DFT results

With PBEsol on rescaled r2SCAN geometries, we obtain for B_i diffusion in Ti2N (space group P42/mnm, tetragonal) (remark: not checked against measurements) a diffusion barrier along [001] without ZPE correction of 0.56 eV and a diffusion barrier along [001] with r2SCAN zero-point correction of 0.53 eV.